compound & system & functional & remark & result \\
\hline
bare (111)-oriented rhodium surface & Cl atom (bonded to 3 Rh of the surface; one of 2 alike) of reacted MoOCl4 (split into Cl2MoO (on Rh) and 2 × Cl (on Rh)), adsorbate coverage of 1.01 per nm² & RPBE ΔSCF on r2SCAN+rVV10 geometries & its lab check passed, but had no case like this; other products may be lower & Cl 2p3/2 binding energy (referenced to the Fermi level, calibrated to one measured line) 198.65 eV \\
bare (0001)-oriented cobalt surface & Cl atom (bonded to 3 Co of the surface; one of 3 alike) of reacted InCl3 (split into In (on Co) and 3 × Cl (on Co)), adsorbate coverage of 1.19 per nm² & PBEsol ΔSCF on r2SCAN+rVV10 geometries & its lab check passed, but had no case like this; other products may be lower & Cl 2p3/2 binding energy (referenced to the Fermi level, calibrated to one measured line) 198.79 eV \\
bare monoclinic HfO2(-111) & Cl atom (in Cl3Si; bonded to Si; one of 2 alike) of the adsorbed product of the step SiCl4 → SiCl3* + Cl*, coverage 0.76 per nm² & PBEsol ΔSCF on r2SCAN+rVV10 geometries & its lab check passed, but had no case like this; the product may have lower forms & Cl 2p3/2 core ionization energy (relative to the vacuum level of the surface with no adsorbate, calibrated using one experimental peak) 205.59 eV \\
adsorbate-free β-Si₃N₄(101̄0) & Cl atom (bonded to H, and to Si of the surface) of intact adsorbed HCl, adsorbate coverage of 0.76 per nm² & HSE06 ΔSCF on r2SCAN+rVV10 geometries & its lab check passed, but had no case like this; at best metastable, as a reacted form is lower; less sure, as electrons probably drifted into a level that the hole pulls down & Cl 2p3/2 core ionization energy (relative to the vacuum level of the surface with no adsorbate, calibrated using one experimental peak) 208.25 eV \\
Si0.5Ge0.5(100)-(2×1), with one H on each dimer atom & Cl atom (in Cl3In; bonded to In, and to Si of the surface) of reacted InCl3 (inserted into a surface Ge-Si bond), coverage 0.82 per nm² & HSE06 ΔSCF on r2SCAN+rVV10 geometries & its lab check passed, but had no case like this; one random arrangement of the alloy; other products may be lower & Cl 2p3/2 core ionization energy (relative to the vacuum level of the surface with no adsorbate, calibrated using one experimental peak) 204.34 eV \\
bare wurtzite ZnO(10-10) & Cl atom (bonded to Mo, and to Zn of the surface) of intact adsorbed MoO2Cl2, coverage 0.75 per nm² & HSE06 ΔSCF on r2SCAN+rVV10 geometries & its lab check passed, but had no case like this; partly dissociated, with a bond stretched by over 18%; at best metastable, as a reacted form is lower & Cl 2p3/2 core ionization energy (relative to the vacuum level of the surface with no adsorbate, calibrated using one experimental peak) 204.09 eV \\
(101) surface of α-cristobalite SiO₂ with a single-silanol density of 4.9 nm⁻² & Cl atom (in Cl3HOV; bonded to V; one of 2 alike) of the adsorbed product of the step O-H* + VOCl3 → O-VCl3(OH)*, adsorbate coverage of 0.61 per nm² & r2SCAN ΔSCF on r2SCAN+rVV10 geometries & its lab check passed, but had no case like this; the product may have lower forms & Cl 2p3/2 core ionization energy (relative to the vacuum level of the surface with no adsorbate, calibrated using one experimental peak) 204.54 eV \\
bare (111)-oriented copper surface & Cl atom (bonded to 2 Al) of intact adsorbed Al2Cl6, adsorbate coverage of 1.14 per nm² & RPBE ΔSCF on r2SCAN+rVV10 geometries & its lab check passed, but had no case like this; partly dissociated, with a bond stretched by over 18%; at best metastable, as a reacted form is lower & Cl 2p3/2 binding energy (referenced to the Fermi level, calibrated to one measured line) 200.03 eV \\
clean 4H-SiC (112̄0) & Cl atom (in Cl3Si; bonded to Si, and to Si of the surface) of reacted SiCl4 (split into Cl3Si (on C and Si) and Cl (on Si)), adsorbate coverage of 0.93 per nm² & HSE06 ΔSCF on r2SCAN+rVV10 geometries & its lab check passed, but had no case like this; other products may be lower & Cl 2p3/2 core ionization energy (relative to the vacuum level of the surface with no adsorbate, calibrated using one experimental peak) 206.08 eV \\
uncovered, distorted (100) face of TaN in its cubic phase & Cl atom (bonded to Mo, and to Ta of the surface; Cl-Mo 2.44 Å, Cl-surface Ta 2.41 Å; one of 2 alike) of intact adsorbed MoCl5, adsorbate coverage of 0.65 per nm² & r2SCAN ΔSCF on r2SCAN+rVV10 geometries & its lab check passed, but had no case like this; the thin slab distorts; the surface is metastable, as it has a lower form; may be in another magnetic state; the slab is probably too thin, so it may be 0.4 eV off & Cl 2p3/2 binding energy (referenced to the Fermi level, calibrated to one measured line) 199.20 eV \\
bare (110)-oriented tantalum surface & Cl atom (in ClH2Si; bonded to Si) of the adsorbed product of the step SiH2Cl2 → SiH2Cl* + Cl*, adsorbate coverage of 0.81 per nm² & RPBE ΔSCF on r2SCAN+rVV10 geometries & its lab check passed, but had no case like this; the product may have lower forms & Cl 2p3/2 binding energy (referenced to the Fermi level, calibrated to one measured line) 199.18 eV \\
bare monoclinic ZrO2(-111) & Cl atom (in C2H6ClSi; bonded to Si, and to Zr of the surface) of reacted SiMe2Cl2 (split into C2H6ClSi (on O and Zr) and Cl (on Zr)), coverage 0.75 per nm² & HSE06 ΔSCF on r2SCAN+rVV10 geometries & its lab check passed, but had no case like this; other products may be lower & Cl 2p3/2 core ionization energy (relative to the vacuum level of the surface with no adsorbate, calibrated using one experimental peak) 205.06 eV \\